DFT results

orthorhombic ordered Hg0.2Zn0.8Te in Imm2 | DFT (PBEsol) | lowest optical phonon at the zone centre (negative if imaginary) 26.19 cm⁻¹
L10 PtPd in P4/mmm | SOGGA | calculated band gap 0.00 eV
tetragonal YMoPb in P4/nmm | SevenNet-l3i5 (machine-learned potential) (remark: doubtful: it relaxed to a cell whose proportions differ from the given one's by over 8%; without LO-TO splitting) | top optical phonon 160 cm-1
orthorhombic Ba2Cd6BiSb in Amm2 | r2SCAN meta-GGA | density 7.121 g/cm³ | mean distance to the nearest neighbour 3.018 Å | lattice constant a 6.893 Å | lattice constant b 6.892 Å | lattice constant c 12.56 Å | mean distance from the Cd site to its first shell of neighbours 3.124 Å
MgCd3S4 in R3m, -3% biaxial strain in the (10-10) plane | mBEEF | volume 24.2 Å³/atom
trigonal ZrNiCuAl in P-3m1 | HSE06 hybrid DFT | bulk modulus 142 GPa
NiPdAg2O4 in P2/m | r2SCAN meta-GGA (remark: doubtful: the cell and its end members may not have kept one structure) | energy of mixing from PdAgO2 and NiAgO2 in the P2/m structure 36.71 meV/atom
cubic ZrPtCuAl in F-43m | HSE06 hybrid DFT | bulk modulus 164 GPa
tetragonal Mg6Zn2N in P4/mmm | r2SCAN meta-GGA | volume 17.3 Å³/atom
cubic Ba2ScSbO6 in Fm-3m | DFT (PBEsol) (remark: without LO-TO splitting) | top optical phonon 750 cm-1
cubic Cu3AsSe4 in P-43m | DFT (PBEsol) | density of states within about 0.2 eV of the Fermi level 0.402 states/eV per atom | shear modulus (Hill average) 17.77 GPa | Young's modulus (Hill average) 49.40 GPa | elastic constant C11 90.35 GPa | elastic constant C12 67.31 GPa | elastic constant C44 23.75 GPa; vs experiment: Cu3AsSe4 (I-42m): shear modulus 25.2 GPa (298 K, ultrasound), Young's modulus 70 GPa (298 K)
rhombohedral LiZnH3 in R-3c | vdW-DF2 | volume 10.6 Å³/atom
orthorhombic K3F2Br in Immm, uniaxial ε_[100] = +4.5%, ε⊥ = 0 | SG4 | calculated smallest direct gap 4.618 eV
cubic YPdP in F-43m | PET-OMAD-S+D3(BJ) (machine-learned potential) | energy of formation -1.09 eV/atom
hexagonal KAgF2 in P63/mmc, (11-20) biaxial strain, ε = -3% | PET-OMat-S (machine-learned potential) | volume 17.0 Å³/atom
cubic Si4C3Ge in P-43m, pressure: 8 GPa | DFT (PBEsol) | volume 12.0 Å³/atom